First-principles data

With LAK, we obtain for cubic Al16Ir7Ti6 in Fm-3m, cubic (remark: doubtful) a DOS near E_F (about ±0.4 eV) of 0.430 states/eV per atom.
With r2SCAN, we obtain for a neutral Ge-on-Ga antisite defect (next to 9 Ga and 3 Ge) in rhombohedral Ga3Ge2 in R-3m, rhombohedral (35-atom cell) a DOS near E_F (about ±0.4 eV) of 0.420 states/eV per atom.
With PBEsol, we obtain for rhombohedral PdRuSi4 in R-3m, rhombohedral a DOS near E_F (about ±0.4 eV) of 0.363 states/eV per atom.
With SCAN, we obtain for Na incorporated on the Zr sublattice in tetragonal InCo2Zr2 in P4/mbm, tetragonal (25% Na) a DOS near E_F (about ±0.4 eV) of 0.609 states/eV per atom, a near-E_F spin polarization of -4.10 %, a total spin moment m_s of the cell of 4.1 μ_B and a maximum spin magnetic moment on a single atom of 1.402 μ_B.